Simulation summary

compound; space group; method; result
PaBaS3; Pnma; r²SCAN+rVV10; "Ba 5p electron count per atom (filled states) 6.0; normalized first moment of the occupied Ba 5p projected density of states about the VBM -13.87 eV; Pa 6d electron count per atom (filled states) 2.4; Pa 5f electron count per atom (filled states) 1.9; normalized first moment of the occupied Pa 5f projected density of states about the VBM -1.32 eV; S 3p electron count per atom (filled states) 4.8"
Hg2BiLiS4; I-42m; r²SCAN+rVV10; "Bi 6s electron count per atom (filled states) 2.0; normalized first moment of the occupied Bi 6s projected density of states about the VBM -10.43 eV; Bi 6p electron count per atom (filled states) 2.2; Hg 5d electron count per atom (filled states) 9.9; normalized first moment of the occupied Hg 5d projected density of states about the VBM -6.66 eV; S 3p electron count per atom (filled states) 4.9"
Ru6Sc5Sb; Immm; r2SCAN; "Sc 3d electron count per atom (filled states) 1.8; occupied Sc 3d band centre relative to E_F -1.90 eV; Ru 4d electron count per atom (filled states) 7.6; occupied Ru 4d band centre relative to E_F -1.77 eV; Sb 5s electron count per atom (filled states) 1.4; occupied Sb 5s band centre relative to E_F -10.66 eV"
Mn2C3O9; P1; r²SCAN+U; "Mn 3d electron count per atom (filled states) 4.9; normalized first moment of the occupied Mn 3d projected density of states about the VBM -3.88 eV; C 2p electron count per atom (filled states) 1.4; normalized first moment of the occupied C 2p projected density of states about the VBM -6.79 eV; O 2p electron count per atom (filled states) 4.8; normalized first moment of the occupied O 2p projected density of states about the VBM -4.14 eV"